Calculated properties

PBEsol run on In3PSb2 [Imm2] finished: θD from the mean sound velocity = 218.9 K
vdW-DF-cx run on ordered CuIn0.75Al0.25O2 [C2/m], biaxial ε∥ = -0.75%, (001) plane finished: CBM effective mass = 0.49 m_0
GLLB-SC run on Pb2OS [P-4m2] finished: CBM effective mass = 0.21 m_0
PBEsol run on Cu-Au-Al compound Cu2AuAl [Fm-3m], at a pressure of 2.5 GPa (remark: without LO-TO splitting) finished: highest Γ-point phonon frequency = 250 1/cm
PBE run on Ba4PbTi5O15 [P4/mmm], +2.25% biaxial strain in the (001) plane, other dimensions held finished: ΔE vs. the undeformed cell = 14.22 meV per atom, mean in-plane stress (negative in compression) = 7.624 GPa
PBEsol run on Mn-Fe compound MnFe3 [Pm-3m], biaxial ε∥ = +0.5%, (001) plane (remark: doubtful; without LO-TO splitting) finished: highest Γ-point phonon frequency = 204 1/cm
PBE run on Ir-Co-Al compound IrCo4Al7 [Pmmm], +1% (001) biaxial strain, out-of-plane dimension fixed finished: calculated energy gap = 0.0 eV
LDA run on hexagonal zinc sulfide, uniaxial strain ε = +0.8% along [11-20] finished: lowest optical-branch frequency at the BZ center (negative for an imaginary mode) = 60.45 1/cm
HSE06 run on Cr2SbTe [P-6m2], -1.2% biaxial strain in the (0001) plane finished: magnetization M = 1.8 μB/atom
optB86b-vdW run on titanium niobium nickel silicide Ti5Nb2NiSi8 [Pm], biaxial ε∥ = +1%, (001) plane finished: density of electronic states g(E) within roughly 0.4 eV on either side of the Fermi level = 0.492 states/eV per atom
r2SCAN+D3(BJ) run on ordered AlTe0.25Se0.25S0.5 [P3m1] finished: directionally averaged hole effective mass (harmonic mean) = 0.313 m_0, VRH shear modulus G = 19.09 GPa, Hill-averaged Young's modulus = 47.48 GPa, C11 = 102.3 GPa, C12 = 27.42 GPa
PBEsol run on titanium orthosilicate (TiSiO4) [Cmmm] finished: bulk modulus K = 256 GPa
SevenNet-l3i5 (machine-learned potential) run on ordered Sn0.25Si0.75 [Fmm2], biaxial ε∥ = +1.5%, (010) plane finished: ΔE vs. the undeformed cell = 3.685 meV per atom, mean in-plane stress (negative in compression) = 1.537 GPa
LDA run on GeSiN2O [Cm], -2.25% biaxial strain in the (100) plane, other dimensions held finished: calculated direct band gap = 4.428 eV
WC run on B2 CoFe, uniaxial strain ε = -2% along [110] finished: density of electronic states g(E) within roughly 0.2 eV on either side of the Fermi level = 0.729 states/eV per atom, mean magnitude of the group velocity on the Fermi surface = 3.432 10⁵ m/s, DOS spin polarization near EF = -60.66 %, maximum site-projected spin moment = 2.777 μB [experiment: unstrained CoFe (CuZn type, Pm-3m): ordered moment 3 μB (for Fe, ordered state)]
PBEsol run on ordered Mg0.5Zn0.5Ga0.5Al1.5O4 [R3m], biaxial ε∥ = +0.8%, (0001) plane finished: a = 5.799 Å, c-axis length = 14.19 Å, D_calc = 4.439 g/cm^3, ⟨dNN⟩ = 1.937 Å, d_min(O–first shell) = 1.921 Å, d_max from O to its first coordination shell = 1.994 Å
r2SCAN run on MgGe2ZrO5 [P3m1], +1.5% (0001) biaxial strain, out-of-plane dimension fixed finished: directionally averaged hole effective mass (harmonic mean) = 4.067 m_0
PBE run on magnesium titanium nitride Mg4TiN4 [P-43m] finished: heat of formation = -0.5 eV atom⁻¹
LAK run on B2 TiCo [Pm-3m] finished: density of electronic states g(E) within roughly 0.2 eV on either side of the Fermi level = 0.541 states/eV per atom, mean magnitude of the group velocity on the Fermi surface = 4.319 10⁵ m/s, DOS spin polarization near EF = 70.92 %, maximum site-projected spin moment = 1.524 μB
PBE run on Pd4GeHf [P-6m2] (remark: doubtful: it includes the strain energy of another functional's geometry) finished: heat of formation = -0.5 eV atom⁻¹
HSE06@PBE run on hafnium platinum sulfide HfPtS4 [P2/m] finished: calculated energy gap = 1.4 eV
PET-OMat-S+D3(BJ) (machine-learned potential) run on Y2Al3BN6 [Cm], at a pressure of 4.5 GPa finished: volume = 12 Å³/atom
PBEsol run on Ti2CGe MAX phase [P63/mmc], -0.75% uniaxial strain along [0001] finished: average lateral strain = 0.203 %
PBEsol run on cubic lead fluoride, +2.4% (001) biaxial strain, out-of-plane dimension fixed finished: calculated energy gap = 4.2 eV [experiment: unstrained PbF2 (cubic, Fm-3m): band gap 5.0 eV]